Simulation summary

With r2SCAN, we obtain for EuPdIn (space group P-62m, No. 189) (remark: metallic, and in good metals electrons carry most of the heat) a bulk/shear modulus ratio of 2.57, a speed of longitudinal sound waves of 3.43 km/s, a transverse elastic wave velocity v_t of 1.74 km/s, an average acoustic velocity of 1.95 km/s, a Debye temperature of 202 K and a theoretical minimum κ_L of 0.47 W/(m·K).

With r2SCAN, we obtain for Ca2Ga (space group Pnma, No. 62) (remark: metallic, and in good metals electrons carry most of the heat) a bulk/shear modulus ratio of 1.79, a speed of longitudinal sound waves of 4.37 km/s, a transverse elastic wave velocity v_t of 2.47 km/s, an average acoustic velocity of 2.75 km/s, a Debye temperature of 266 K and a theoretical minimum κ_L of 0.55 W/(m·K).